Calculated properties

r²SCAN predicts that InMg₄Sr (Pmma) has a reflectance (450 nm) of 78 %, a reflectance (550 nm) of 74 %, a reflectance (633 nm) of 73 % and a reflectance (650 nm) of 72 %. r²SCAN gives RuMo2Se4 (P-1) a mean Bader charge (Ru) of 0.20 e, a mean Bader charge (Mo) of 1.01 e and a mean Bader charge (Se) of -0.56 e. r²SCAN predicts that GaNb₆Ge (Pm-3) has an interband ε2 (0.5 eV) of 113, an interband ε2 (0.75 eV) of 57, an interband ε2 (1 eV) of 33, an interband ε2 (1.25 eV) of 36, an interband ε2 (1.5 eV) of 33 and an interband ε2 (2 eV) of 26. r²SCAN predicts that calcium hexafluorotitanate (Fm-3m) has an energy above hull of 0.0 meV/atom, a cohesive energy of 5.42 eV/atom and a density of 2.40 g/cm³. r²SCAN+rVV10 gives Sn₂YTe₄ (Cmcm) a reflectance (450 nm) of 48 %, a reflectance (550 nm) of 48 %, a reflectance (633 nm) of 51 % and a reflectance (650 nm) of 51 %. r²SCAN gives PaEuO₄ (R-3m) an electron density of states mass of 5.1 m_e, an effective density of conduction states at 300 K of 2.9e+20 per cm³, a distance to the next conduction band of its spin of 2.61 eV, a distance to the conduction bottom of the other spin of 2.35 eV, a hole mass of 8.2 m_e and a hole density of states mass of 9.5 m_e. r²SCAN gives LiLa2ThS5 (Cmc21) a nearest neighbours (Li–S) of 2.35 Å, a nearest neighbours (Th–S) of 2.68 Å and a nearest neighbours (La–S) of 2.91 Å. r²SCAN predicts that PdLa₅Ge₂ (Pbam) has an interband ε2 (0.5 eV) of 64, an interband ε2 (0.75 eV) of 43, an interband ε2 (1 eV) of 30, an interband ε2 (1.25 eV) of 27, an interband ε2 (1.5 eV) of 25 and an interband ε2 (2 eV) of 17. r²SCAN predicts that CuNiTiSc (F-43m) has a nearest neighbours (Sc–Cu) of 2.69 Å, a nearest neighbours (Sc–Ni) of 2.69 Å and a nearest neighbours (Ti–Ni) of 2.69 Å. r²SCAN+rVV10 gives InBiSe₂ (C2/m) (remark: metallic, and in good metals electrons carry most of the heat) a bulk over shear modulus of 3.33, a longitudinal sound speed of 2.92 km/s, a transverse sound speed of 1.35 km/s, a mean sound speed of 1.52 km/s, a Debye temperature of 146 K and a minimum lattice thermal conductivity of 0.32 W/(m K). r²SCAN gives CsBe₂HP₂O₈ (P-1) an energy above hull of 0.0 meV/atom, a cohesive energy of 5.39 eV/atom and a density of 3.32 g/cm³. r²SCAN predicts that TaNbMoMn (F-43m) has a permittivity at 633 nm (ε1) of 9.6 and a permittivity at 633 nm (ε2) of 26. r²SCAN+rVV10 gives Fr₆ICl₅ (C2/m) an energy of formation of -2.12 eV per atom. r²SCAN gives MgK₂H₂F₂ (I4/mmm) a volume of 14.6 Å³ per atom. r²SCAN predicts that Zn₁₆Ni₇Ti₆ (Fm-3m) has an electrons per atom (filled shells, Ti 3d) of 3.1, a band centre from the Fermi level (filled shells, Ti 3d) of -1.38 eV, an electrons per atom (filled shells, Ni 3d) of 9.0, a band centre from the Fermi level (filled shells, Ni 3d) of -1.86 eV, an electrons per atom (filled shells, Zn 3d) of 10 and a band centre from the Fermi level (filled shells, Zn 3d) of -7.41 eV. r²SCAN gives CuRu₅Si₄ (P4/mmm) a bulk modulus of 256 GPa. r²SCAN gives ThCoGa (P-62m) (remark: metallic, and in good metals electrons carry most of the heat) an electronic thermal conductivity by Wiedemann Franz at 300 K of 13 W/(m K), a bulk over shear modulus of 2.57, a longitudinal sound speed of 4.08 km/s, a transverse sound speed of 2.07 km/s, a mean sound speed of 2.32 km/s, a Debye temperature of 261 K and a minimum lattice thermal conductivity of 0.65 W/(m K). HSE gives C₁₈H₁₇N₃O (P2₁) a calculated band gap of 3.71 eV. r²SCAN shifted to the HSE06 gap gives DyLiO₂ (P2₁/c) a refractive index at 589 nm (along b) of 1.84, a refractive index at 589 nm (at 44° from a) of 1.84 and a refractive index at 589 nm (at 14° from c) of 1.87. r²SCAN predicts that Pt₃Ta (P6₃/mmc) has an energy of formation of -0.74 eV per atom. r²SCAN+U gives VTaCa₂O₆ (P2₁/c) a sizes of spin moments (with spin-orbit coupling, V) of 1.49 μB. r²SCAN+rVV10 shifted to the HSE06 gap gives antimony oxybromide (C2/m) an onset of direct absorption at 1 per μm of 3.02 eV, a calculated onset above band gap of 0.01 eV, an onset of direct absorption at 10 per μm of 3.78 eV, a direct absorption at 589 nm of 0.00 per μm and an efficiency of an ideal solar cell 0.5 μm thick by direct absorption of 4.2 %. r²SCAN predicts that Zn₄TiZr (Pmmm) has a nearest neighbours (Zn–Zn) of 2.39 Å, a nearest neighbours (Ti–Zn) of 2.86 Å and a nearest neighbours (Zr–Zn) of 2.92 Å. r²SCAN predicts that Ba2Au3Bi (Fmmm) has a field gradient Vzz (Bi) of -51.7 ×10²¹ V/m², a field gradient's asymmetry (Bi) of 0.03, a quadrupole coupling size (Bi) of 528 MHz and a highest NQR line (Bi) of 88.0 MHz. r²SCAN+U+rVV10 gives CrRbH₂F₆ (C2/c) an electron mass within layers of 20 m_e, an electron density of states mass of 14 m_e, an effective density of conduction states at 300 K of 1.3e+21 per cm³, a distance to the next conduction band of its spin of 0.00 eV, a distance to the conduction bottom of the other spin of 1.05 eV and a hole mass of 17 m_e. r²SCAN+rVV10 predicts that Ba3Pd2Sb4 (C2/m) has a colour CIELAB (L*) of 70, a colour CIELAB (a*) of 3, a colour CIELAB (b*) of -2 and a colour CIELAB (C*) of 4. r²SCAN gives Y₃PSe₂ (Immm) an interband ε2 (0.5 eV) of 28, an interband ε2 (0.75 eV) of 5.0, an interband ε2 (1 eV) of 8.5, an interband ε2 (1.25 eV) of 7.8, an interband ε2 (1.5 eV) of 3.7 and an interband ε2 (2 eV) of 1.9. r²SCAN predicts that Zr4IrPd (Cmmm) has an elastic constant (C44) of 67.8 GPa, an elastic constant (C55) of 54.3 GPa and an elastic constant (C66) of 69.6 GPa. r²SCAN predicts that GaNi₃Ca₂As₄ (P-4m2) has a states at the Fermi level of 0.45 per eV per atom. r²SCAN gives TiCu5Au6 (Immm) an interband ε2 (3 eV) of 9.1 and an interband ε2 (5 eV) of 5.2. r²SCAN predicts that SnZn₅Ti₆ (Cmmm) has a plasma frequency of 3.72 eV, a rms Fermi velocity of 4.84 ×10⁵ m/s, a resistivity times mean free path of 18.2 ×10⁻¹⁶ Ω m², a lowest plasma frequency of 1.48 eV, a highest plasma frequency of 4.68 eV and a resistivity times mean free path along best axis of 11.4 ×10⁻¹⁶ Ω m². r²SCAN predicts that PrSn3 (Pm-3m) (remark: metallic, and in good metals electrons carry most of the heat) has an electronic thermal conductivity by Wiedemann Franz at 300 K of 24 W/(m K), a bulk over shear modulus of 2.93, a longitudinal sound speed of 3.41 km/s, a transverse sound speed of 1.65 km/s, a mean sound speed of 1.86 km/s, a Debye temperature of 184 K and a minimum lattice thermal conductivity of 0.41 W/(m K).